1. CaF2 (Fm-3m), Sn migration by the interstitial mechanism, path: the lowest for long-range travel, charge +2: DFT (PBEsol) (remark: depends on the cell's size; not checked against measurements) migration barrier E$_{m}$ 2.50 eV
2. ruthenium monosilicide (Pm$\bar{3}$m), interstitial molybdenum (Mo$_{i}$) diffusion: RPBE on r2SCAN geometries (remark: not checked against measurements; a lower path may be missing) migration barrier in all three dimensions 1.13 eV, highest saddle-point energy along the Mo diffusion path relative to bulk Mo 8.27 eV, direct interstitial hopping barrier (no intermediate substitutional configuration) 0.41 eV
3. niobium subnitride (P$\bar{3}$1m), interstitial gold (Au$_{i}$) diffusion: DFT (r2SCAN) (remark: not checked against measurements; a lower, disordered structure isn't counted) migration barrier within the (001) plane 1.19 eV, upper-bound activation energy for migration in three dimensions 2.35 eV, highest saddle-point energy along the Au diffusion path relative to bulk Au 7.69 eV
4. tantalum diboride (P6/mmm), interstitial molybdenum (Mo$_{i}$) diffusion: DFT (r2SCAN) (remark: not checked against measurements; the ideal crystal is unstable in this method) migration barrier within the (001) plane 2.74 eV, upper-bound activation energy for migration in three dimensions 3.15 eV, highest saddle-point energy along the Mo diffusion path relative to bulk Mo 12.18 eV, relative energy of the true interstitial configuration, referenced to the most stable configuration with the atom on a host site 1.75 eV, direct interstitial hopping barrier (no intermediate substitutional configuration) 1.27 eV
5. zirconium mononitride (Fm$\bar{3}$m), vacancy-mediated gallium diffusion, substituting for N, as a complex with a vacant N site: DFT (r2SCAN) (remark: not checked against measurements; activation energies built on it missed their lab check) migration barrier in all three dimensions 3.32 eV, E$_{saddle}$,max (solute hops) − E$_{min}$ (solute–vacancy pair) 3.19 eV
6. zinc-blende gallium(III) arsenide, migration of the Hf$_{Ga}$–V$_{Ga}$ pair, path: the lowest for long-range travel, charge -2: DFT (r2SCAN) migration barrier E$_{m}$ 1.93 eV
7. diffusion of the pair of substitutional Ti and a vacancy on Si sites in bulk tetragonal MoSi2: DFT (r2SCAN) (remark: this method missed its lab check) migration activation energy 1.11 eV
8. Nb (Im-3m), Rh migration by the vacancy mechanism, on Nb's site, paired with a vacancy of Nb: optB86b-vdW on r2SCAN geometries (remark: not checked against measurements) migration barrier in all three dimensions 1.55 eV, E$_{saddle}$,max (solute hops) − E$_{min}$ (solute–vacancy pair) 1.55 eV, solute–vacancy binding enthalpy at 0 K (positive when the pair is bound) 0.22 eV
9. Ti$_{2}$AlC (P6$_{3}$/mmc), vacancy-mediated indium diffusion, substituting for Al, as a complex with a vacant Al site: DFT (r2SCAN) (remark: not checked against measurements; activation energies built on it missed their lab check) migration barrier within the (001) plane 0.87 eV, E$_{saddle}$,max (solute hops) − E$_{min}$ (solute–vacancy pair) 0.72 eV
10. W (Pm-3n), Ti migration by the vacancy mechanism, on W's site, paired with a vacancy of W: DFT (r2SCAN) (remark: not checked against measurements) diffusion barrier along [100] 3.05 eV, upper-bound activation energy for migration in three dimensions 3.34 eV, E$_{saddle}$,max (solute hops) − E$_{min}$ (solute–vacancy pair) 0.84 eV, solute–vacancy binding enthalpy at 0 K (positive when the pair is bound) -0.03 eV
11. tungsten monocarbide (P$\bar{6}$m2), vacancy-mediated zinc diffusion, substituting for C, as a complex with a vacant C site: DFT (r2SCAN) (remark: not checked against measurements; activation energies built on it missed their lab check) migration barrier within the (001) plane 3.13 eV, upper-bound activation energy for migration in three dimensions 5.74 eV, E$_{saddle}$,max (solute hops) − E$_{min}$ (solute–vacancy pair) 1.12 eV
12. dipalladium silicide (P$\bar{6}$2m), interstitial germanium (Ge$_{i}$) diffusion: DFT (r2SCAN) (remark: not checked against measurements) diffusion barrier along [001] 3.17 eV, upper-bound activation energy for migration in three dimensions 3.71 eV, highest saddle-point energy along the Ge diffusion path relative to bulk Ge 3.54 eV
13. trimolybdenum silicide (Pm$\bar{3}$n), interstitial gold (Au$_{i}$) diffusion: PBEsol on r2SCAN geometries (remark: not checked against measurements) migration barrier in all three dimensions 1.46 eV, highest saddle-point energy along the Au diffusion path relative to bulk Au 8.70 eV
14. rhodium aluminide (Pm$\bar{3}$m), vacancy-mediated iridium diffusion, starting from Ir_Al + V_Al, lowest-energy pair with Ir moved to the Rh site: RPBE on r2SCAN geometries (remark: not checked against measurements; an upper bound; activation energies built on it missed their lab check) migration barrier in all three dimensions 2.10 eV, E$_{saddle}$,max (solute hops) − E$_{min}$ (solute–vacancy pair) 1.78 eV
15. rhodium monosilicide (Pnma), vacancy-mediated nickel diffusion, substitutional on the Rh site, paired with a Rh vacancy, b < a < c setting: DFT (r2SCAN) (remark: not checked against measurements; activation energies built on it missed their lab check) diffusion barrier along [010] 2.78 eV, upper limit of the migration energy within the (001) plane 3.22 eV, upper-bound activation energy for migration in three dimensions 3.35 eV, E$_{saddle}$,max (solute hops) − E$_{min}$ (solute–vacancy pair) 2.78 eV
16. baddeleyite (zirconium oxide), interstitial cobalt (Co$_{i}$) diffusion, path: the lowest for long-range travel along one line, charge +2: DFT (r2SCAN) (remark: a change of spin could lower the barrier; not checked against measurements) migration barrier E$_{m}$ 3.23 eV
17. diffusion of the pair of substitutional Ru and a vacancy on Al sites along the coincidence interface of Al3Sc(111) with O-terminated α-quartz SiO2(0001), 3:4 lattice match, 30° rotation, strains of 1.7% and 1.7% in SiO$_{2}$: DFT (PBEsol) (remark: the same calculation in r2SCAN missed its lab check; an idealized interface; a lower structure may exist) diffusion barrier along [10$\bar{1}$] 1.96 eV, diffusion barrier along [$\bar{1}$2$\bar{1}$] 1.96 eV, minimum migration barrier over directions, relative to the bulk value -0.05 eV, migration barrier in the easiest direction minus the bulk's, plus the segregation energy -2.07 eV
18. molybdenum monocarbide (P$\bar{6}$m2), vacancy-mediated nickel diffusion, substituting for Mo, as a complex with a vacant Mo site: PBEsol on r2SCAN geometries (remark: not checked against measurements; activation energies built on it missed their lab check) migration barrier within the (001) plane 2.92 eV, upper-bound activation energy for migration in three dimensions 3.47 eV, E$_{saddle}$,max (solute hops) − E$_{min}$ (solute–vacancy pair) 2.06 eV
19. hexagonal La2O3 (P-3m1), Br migration by the interstitial mechanism, path: the lowest for long-range travel within one plane, charge -1: hybrid DFT (HSE06) (remark: not checked against measurements) migration barrier E$_{m}$ 1.06 eV, migration volume ΔV$_{m}$ = ∂E$_{m}$/∂P 2.5 Å^3, rate of change of the diffusion barrier with equibiaxial tensile strain in the (001) plane 123 meV/%, min. dE_m/dε over orientations (uniaxial stress ∥ [100], tensile ε > 0) -71 meV/%, maximum strain derivative of the migration barrier over orientations, uniaxial stress along [100] (tensile strain positive) 182 meV/%
20. zirconium (P6$_{3}$/mmc), interstitial chromium (Cr$_{i}$) diffusion: PBEsol on r2SCAN geometries (remark: not checked against measurements; activation energies built on it missed their lab check) diffusion barrier along [001] 0.14 eV
21. sinoite (disilicon dinitride oxide), migration of the C$_{N}$–V$_{N}$ pair, path: the lowest for long-range travel along one line, charge 0: DFT (PBEsol) (remark: not checked against measurements) migration barrier E$_{m}$ 4.83 eV
22. titanium monosilicide (Pnma), interstitial rhodium (Rh$_{i}$) diffusion, axes b < c < a: RPBE on r2SCAN geometries (remark: not checked against measurements) diffusion barrier along [010] 1.38 eV, migration barrier in all three dimensions 1.50 eV, highest saddle-point energy along the Rh diffusion path relative to bulk Rh 3.81 eV
23. α-Ti (P63/mmc), Pt migration by the vacancy mechanism, path: the lowest for long-range travel within one plane, on Ti's site, paired with a vacancy of Ti: RPBE migration barrier E$_{m}$ 0.84 eV
24. nickel monosilicide (Pnma), vacancy-mediated rhodium diffusion, starting pair Rh_Si–V_Si, lowest pair with Rh at Ni's site, cell axes with b < a < c: DFT (r2SCAN) (remark: not checked against measurements; an upper bound; activation energies built on it missed their lab check) diffusion barrier along [010] 1.38 eV, upper-bound activation energy for migration in three dimensions 1.66 eV, E$_{saddle}$,max (solute hops) − E$_{min}$ (solute–vacancy pair) 1.25 eV
25. ditungsten nitride (I4$_{1}$/amd), interstitial manganese (Mn$_{i}$) diffusion: optB86b-vdW on r2SCAN geometries (remark: not checked against measurements; the host's order may not be its lowest) migration barrier in all three dimensions 1.04 eV, highest saddle-point energy along the Mn diffusion path relative to bulk Mn 5.48 eV
26. diffusion of the pair of substitutional Ag and a vacancy on Al sites in bulk L12 Al3Sc: RPBE (remark: not checked against measurements) migration activation energy 0.96 eV
27. vanadium aluminium carbide (P6$_{3}$/mmc), vacancy-mediated germanium diffusion, substituting for Al, as a complex with a vacant Al site: optB86b-vdW on r2SCAN geometries (remark: not checked against measurements; activation energies built on it missed their lab check) migration barrier within the (001) plane 0.80 eV, E$_{saddle}$,max (solute hops) − E$_{min}$ (solute–vacancy pair) 0.57 eV
28. fcc nickel, migration of the Co$_{Ni}$–V$_{Ni}$ pair, path: the lowest for long-range travel: DFT (PBEsol) migration barrier E$_{m}$ 1.23 eV
29. diffusion of the interstitial O along the coincidence interface of Al-terminated θ-CuAl2(001) with Ta-terminated WC-type TaN(0001), matched at 3:15 surface cells, rotated by 15°, TaN strained by 0.1% and -3.7%: DFT (r2SCAN) (remark: this method missed its lab check; an idealized interface) diffusion barrier along [010] 1.98 eV, diffusion barrier along [$\bar{1}$00] 1.98 eV, minimum migration barrier over directions, relative to the bulk value 0.62 eV, migration barrier in the easiest direction minus the bulk's, plus the segregation energy -0.15 eV
30. ZrB2 (P6/mmm), Pt migration by the vacancy mechanism, on Zr's site, paired with a vacancy of Zr: PBEsol on r2SCAN geometries (remark: not checked against measurements; an upper bound; activation energies built on it missed their lab check) migration barrier within the (001) plane 4.66 eV, E$_{saddle}$,max (solute hops) − E$_{min}$ (solute–vacancy pair) 1.33 eV
31. NbN (P-6m2), Li migration by the vacancy mechanism, on Nb's site, paired with a vacancy of Nb: DFT (r2SCAN) (remark: not checked against measurements; activation energies built on it missed their lab check) migration barrier within the (001) plane 2.05 eV, upper-bound activation energy for migration in three dimensions 3.94 eV, E$_{saddle}$,max (solute hops) − E$_{min}$ (solute–vacancy pair) 0.39 eV
32. ZrSi2 (Cmcm), Ga migration by the interstitial mechanism, axes c < a < b: optB86b-vdW on r2SCAN geometries (remark: not checked against measurements) diffusion barrier along [100] 0.96 eV, migration barrier within the (010) plane 0.98 eV, upper-bound activation energy for migration in three dimensions 3.42 eV, highest saddle-point energy along the Ga diffusion path relative to bulk Ga 3.88 eV